formula	case	method	remark	result
amorphous SiO2 surface with an OH density of 4.1 nm⁻²	reaction [C2H3O2]* + Mo(PhEt)2 → [C2H3O2]Mo(PhEt)* + PhEt (Mo(PhEt)2 = bis(ethylbenzene)molybdenum) at a full inhibitor layer of acetic acid (bound by AcOH + OH* → C2H3O2* + H2O; 3.4 per nm²), 1.45 nm² cell, gas at 10 Pa	transition-state theory on HSE06-D3(BJ)//r2SCAN+rVV10	not checked against measurements; one patch of a glass that a learned potential made; the separated products may be too high; the slab has a lower form; with estimated vibrations	−kB d ln k_des/d(1/T) of the gaseous product at 250 °C 0.46 eV; base-10 logarithm of the product desorption rate constant in s⁻¹ at 250 °C 11.8
amorphous HfO2 with 6.7 OH per nm²	reaction O-H* + SiPh(OMe)3 → O-SiPh(OMe)2* + MeOH (SiPh(OMe)3 = trimethoxy(phenyl)silane), 1.19 nm² cell, gas at 10 Pa	transition-state theory on HSE06-D3(BJ)//r2SCAN+rVV10	not checked against measurements; one patch of a glass that a learned potential made	−kB d ln k_des/d(1/T) of the gaseous product at 250 °C 0.51 eV; base-10 logarithm of the product desorption rate constant in s⁻¹ at 250 °C 11.5
amorphous Si3N4 with 4.3 NH2 and 4.3 NH per 100 Å² of surface	reaction N-H* + SiMe2Cl2 → N-SiMe2Cl* + HCl (SiMe2Cl2 = dichlorodimethylsilane), 1.16 nm² cell, gas at 10 Pa	transition-state theory on r2SCAN+rVV10	not checked against measurements; its edge-sharing tetrahedra may be unusually reactive; one patch of a glass that a learned potential made; other bonds change too; the adsorbed by-product has given its proton to another atom; the slab has a lower form	−kB d ln k_des/d(1/T) of the gaseous product at 250 °C 0.91 eV; log10(ν_des / s⁻¹) of the gaseous product at 250 °C 15.9; base-10 logarithm of the product desorption rate constant in s⁻¹ at 250 °C 7.2
amorphous Al2O3 surface with an OH density of 7.2 nm⁻²	reaction O-H* + Hf(NO3)4 → O-Hf(NO3)3* + HNO3, 1.11 nm² cell, gas at 10 Pa	transition-state theory on r2SCAN+rVV10	not checked against measurements; one patch of a glass that a learned potential made; other bonds change too; the slab has a lower form	−kB d ln k_des/d(1/T) of the gaseous product at 250 °C 0.57 eV; log10(ν_des / s⁻¹) of the gaseous product at 250 °C 16.6; base-10 logarithm of the product desorption rate constant in s⁻¹ at 250 °C 11.1